[RPBE] SnTiHf2O8 (space group Cm, No. 8): energy relative to the composition-weighted average of HfTiO4 and HfSnO4 in their C2/m forms = 12.32 meV per atom